According to GGA-PBEsol, MgOF (space group C2/m) has a volume of 10 Å³ per atom.